Calculated properties

RPBE//rev-vdW-DF2 predicts that the reaction Ti(CH3CH(CH3)O)4(g) + 4 SiHCl3(g) → TiSi2(s) + 2 SiCl4(g) + 4 CH3C(CH3)O(g) + 2 H2(g) + 4 HCl(g) (remark: this method missed its lab check, putting depositions too far uphill) has a ΔE_elec of reaction of 7.45 eV, a Gibbs free energy of reaction at 200 °C and 1 bar partial pressure of each gas of 1.93 eV, a Gibbs free energy of reaction at 300 °C and 1 bar partial pressure of each gas of 0.93 eV and a Gibbs free energy of reaction at 400 °C and 1 bar partial pressure of each gas of -0.06 eV.
RPBE//rev-vdW-DF2 gives the reaction Ru(EtCp)(dmpd)(g) + chd(g) → Ru(s) + cyclo[C(CHCH3)CHCHCHCH](g) + cyclo[CH2CH2CH2CH2CHCH](g) + 2 CH3CCH(g) + 1/2 C2H4(g) (chd: 1,3-cyclohexadiene, dmpd: 2,4-dimethylpentadienyl) (remark: this method missed its lab check, putting depositions too far uphill) a ΔE_elec of reaction of 2.80 eV, a Gibbs free energy of reaction at 200 °C and 1 bar partial pressure of each gas of 0.35 eV, a Gibbs free energy of reaction at 300 °C and 1 bar partial pressure of each gas of -0.11 eV and a Gibbs free energy of reaction at 400 °C and 1 bar partial pressure of each gas of -0.57 eV.
RPBE//rev-vdW-DF2 gives the reaction IrH(PF3)4(g) + Al(CH3)3(g) → IrAl(s) + 4 PF3(g) + C2H6(g) + CH4(g) (remark: this method missed its lab check, putting depositions too far uphill) a ΔE_elec of reaction of -1.40 eV, a Gibbs free energy of reaction at 200 °C and 1 bar partial pressure of each gas of -4.05 eV, a Gibbs free energy of reaction at 300 °C and 1 bar partial pressure of each gas of -4.58 eV and a Gibbs free energy of reaction at 400 °C and 1 bar partial pressure of each gas of -5.09 eV.
rev-vdW-DF2 gives the reaction Rh(acac)(cod)(g) + 3/2 CH3CH(CH3)OH(g) → Rh(s) + 3/2 CH3C(CH3)O(g) + CH2CO(g) + 5 C2H4(g) + CO(g) (acac: acetylacetonate, cod: 1,5-cyclooctadiene) (remark: this method missed its lab check, putting depositions too far uphill) a ΔE_elec of reaction of 5.94 eV, a Gibbs free energy of reaction at 200 °C and 1 bar partial pressure of each gas of 0.20 eV, a Gibbs free energy of reaction at 300 °C and 1 bar partial pressure of each gas of -0.87 eV and a Gibbs free energy of reaction at 400 °C and 1 bar partial pressure of each gas of -1.92 eV.
rev-vdW-DF2 predicts that the net reaction Mo(C6H6)2(gas) + 6 N2H4(gas) → Mo(solid) + 12 HCN(gas) + 12 H2(gas) (remark: this method missed its lab check, putting depositions too far uphill) has a ΔE_elec of reaction of 12.93 eV, a Gibbs free energy of reaction at 200 °C and 1 bar partial pressure of each gas of -2.21 eV, a Gibbs free energy of reaction at 300 °C and 1 bar partial pressure of each gas of -4.66 eV and a Gibbs free energy of reaction at 400 °C and 1 bar partial pressure of each gas of -7.14 eV.
rev-vdW-DF2 gives the reaction Ir(CH2CHCH2)3(g) + 21 N2O(g) → Ir(s) + 9 CO2(g) + 9/2 H2(g) + 21 N2(g) + 3 H2O(g) (remark: this method missed its lab check, putting depositions too far uphill) a ΔE_elec of reaction of -49.65 eV, a Gibbs free energy of reaction at 200 °C and 1 bar partial pressure of each gas of -61.87 eV, a Gibbs free energy of reaction at 300 °C and 1 bar partial pressure of each gas of -64.06 eV and a Gibbs free energy of reaction at 400 °C and 1 bar partial pressure of each gas of -66.30 eV.
optB88-vdW//rev-vdW-DF2 predicts that the reaction TiBr4(g) + 5/2 [AlCl3]2(g) + 7/2 H2(g) → TiAl(s) + 4 AlBrCl2(g) + 7 HCl(g) (remark: this method missed its lab check, putting depositions too far uphill) has a ΔE_elec of reaction of 10.89 eV, a Gibbs free energy of reaction at 200 °C and 1 bar partial pressure of each gas of 7.63 eV, a Gibbs free energy of reaction at 300 °C and 1 bar partial pressure of each gas of 6.98 eV and a Gibbs free energy of reaction at 400 °C and 1 bar partial pressure of each gas of 6.35 eV.
optB88-vdW//rev-vdW-DF2 predicts that the reaction Co(iPr-amd)2(g) + 2/3 Si3H8(g) → CoSi2(s) + 2 CH3CCH(g) + 4 CH3CN(g) + C2H4(g) + 23/3 H2(g) (iPr-amd: N,N'-diisopropylacetamidinate) (remark: this method missed its lab check, putting depositions too far uphill) has a ΔE_elec of reaction of 8.57 eV, a Gibbs free energy of reaction at 200 °C and 1 bar partial pressure of each gas of -2.14 eV, a Gibbs free energy of reaction at 300 °C and 1 bar partial pressure of each gas of -4.00 eV and a Gibbs free energy of reaction at 400 °C and 1 bar partial pressure of each gas of -5.86 eV.